Computed values

Ca4SiN4 (space group P21/c) was studied in r2SCAN, where its Ca-projected mean phonon frequency equals 223 1/cm, its Si-projected mean phonon frequency equals 482 1/cm and its N-projected mean phonon frequency equals 464 1/cm.

Within r2SCAN, Al2 Cu2 Se3 Te1 (space group C2) is found to have a stiffness coefficient c11 of 109 GPa, a stiffness coefficient c12 of 54.4 GPa, a stiffness coefficient c13 of 40.5 GPa, a stiffness coefficient c22 of 93.0 GPa, a stiffness coefficient c23 of 53.4 GPa and a stiffness coefficient c33 of 104 GPa.

Within r2SCAN + spin-orbit coupling, holes in cubic hafnium dioxide (space group Fm3̄m) is found to have a Seebeck coefficient at room temperature and a carrier concentration of 1e+18 cm⁻³ of 626 μV K⁻¹, a Seebeck coefficient at room temperature and a carrier concentration of 1e+19 cm⁻³ of 428 μV K⁻¹, a Seebeck coefficient at room temperature and a carrier concentration of 1e+20 cm⁻³ of 236 μV K⁻¹ and a Seebeck coefficient at room temperature and a carrier concentration of 1e+21 cm⁻³ of 84 μV K⁻¹.

Within r2SCAN, titanium copper antimonide (Ti₅CuSb₃) (space group P6₃/mcm) is found to have a phonon cutoff frequency of 306 1/cm, a DOS-weighted average phonon frequency ωav of 183 1/cm, a Debye temperature θD from the average phonon frequency of 351 K, a maximum phonon gap of 14 1/cm, a zero-point energy of 34.0 meV atom⁻¹ and a specific heat capacity at constant volume cV (T = 298 K) of 0.313 J g⁻¹ K⁻¹.

Within r2SCAN + spin-orbit coupling, n-type conduction in scandium indium oxide (Sc₂In₄O₉) (space group P3̄c1) is found to have a Seebeck coefficient at room temperature and a carrier concentration of 1e+18 cm⁻³ of -349 μV K⁻¹, a Seebeck coefficient at room temperature and a carrier concentration of 1e+19 cm⁻³ of -164 μV K⁻¹ and a Seebeck coefficient at room temperature and a carrier concentration of 1e+20 cm⁻³ of -50 μV K⁻¹.

Ge3 S1 Se2 (space group C2/m) was studied in r2SCAN + spin-orbit coupling (remark: The undoped crystal's own electrons and holes change the coefficient by 10 μV/K or more up to 10¹⁸ per cm³ at 300 K, up to 10¹⁹ at 600 K and up to 10¹⁹ at 900 K, and the second set's often at heavier doping and lower temperature too. Those values hang on the gap, and on giving electrons and holes the same relaxation time. r2SCAN can close a real gap. HSE06 gives these bands a gap of 0.15 eV), where its conductivity-to-relaxation-time ratio (undoped, most conductive direction, 300 K) equals 0.87 ×10¹⁸ per Ω m s, its conductivity-to-relaxation-time ratio (undoped, most conductive direction, 600 K) equals 3.1 ×10¹⁸ per Ω m s, its conductivity-to-relaxation-time ratio (undoped, most conductive direction, 900 K) equals 7.0 ×10¹⁸ per Ω m s, its undoped electrical conductivity over relaxation time along the second principal axis at room temperature equals 0.86 ×10¹⁸ per Ω m s, its undoped electrical conductivity over relaxation time along the second principal axis at 600 K equals 3.1 ×10¹⁸ per Ω m s and its undoped electrical conductivity over relaxation time along the second principal axis at 900 K equals 6.8 ×10¹⁸ per Ω m s.

Within r2SCAN, magnesium metaborate (space group C2/c) is found to have a specific heat capacity at constant volume cV (T = 298 K) of 0.837 J g⁻¹ K⁻¹.

Within r2SCAN+rVV10, molybdenum sulfoselenide (space group P3̄m1) (at 600 K) is found to have a median MFP of heat-carrying phonons of 61 nm, a median velocity of the phonons responsible for heat conduction of 3.2 km/s and a thermal-conductivity-weighted median phonon lifetime of 14 ps.

Within r2SCAN, strontium tin fluoride (SrSnF₆) (space group R3̄) is found to have a phonon free energy at 50 K of 46 meV atom⁻¹, a phonon free energy at 100 K of 41 meV atom⁻¹, a phonon free energy at 200 K of 24 meV atom⁻¹, a phonon free energy at 298 K of -3 meV atom⁻¹, a phonon free energy at 600 K of -126 meV atom⁻¹ and a phonon free energy at 1000 K of -346 meV atom⁻¹.

hexagonal Laves phase FeBe₂ was studied in r2SCAN, where its pressure dependence ∂νi/∂P of the highest-frequency vibration equals 6.6 cm-1/GPa, its −d ln ω_max/d ln V equals 1.15, its min. Grüneisen γ (modes ≥ 50 cm-1) equals 0.89 and its K equals 154 GPa.

Holes in B2 C2 Y1 (space group P4/mbm) was studied in r2SCAN + spin-orbit coupling (remark: The undoped crystal's own electrons and holes change the coefficient by 10 μV/K or more up to 10²¹ per cm³ at 300 K, up to 10²¹ at 600 K and up to 10²¹ at 900 K, and the second set's often at heavier doping and lower temperature too. Those values, of which some even have their sign reversed, hang on the overlap, and on giving electrons and holes the same relaxation time. r2SCAN can close a real gap. HSE06 gives these bands no gap), where its Seebeck coefficient at 900 K and a carrier concentration of 1e+18 cm⁻³ equals -13 μV K⁻¹, its Seebeck coefficient at 900 K and a carrier concentration of 1e+19 cm⁻³ equals -13 μV K⁻¹, its Seebeck coefficient at 900 K and a carrier concentration of 1e+20 cm⁻³ equals -14 μV K⁻¹ and its Seebeck coefficient at 900 K and a carrier concentration of 1e+21 cm⁻³ equals -15 μV K⁻¹.

kaolinite Al₂Si₂O₅(OH)₄ was studied in r2SCAN+rVV10 and r2SCAN, where its most intense Raman peak equals 3814 1/cm, its percent area of the most intense Raman band equals 29, its differential Raman cross section per unit volume of the strongest line equals 42 ×10⁻⁹ per cm per sr, its combined scattering efficiency of all Raman-active modes equals 140 ×10⁻⁹ per cm per sr and its mean ε∞ equals 2.47.